crystal  symmetry  case  theory  remark  harmonic wavenumber [cm-1]
bare Si(100), with buckled dimers (p(2×2))  -  band of the symmetric Si-C stretch of CH3 bonded to Si (one mode per cell) at the reacting site after the step SiMe3(NMe2) → SiMe3* + NMe2*, 1.2 nm² cell  rev-vdW-DF2  the product may have lower forms  603
quartz (silica)  #154  P–C complex (PSi–CSi), charge +1, C1 symmetry, local vibrational mode: the highest of 4  RPBE at r2SCAN's lattice  its lab check passed, but had no case like this  1476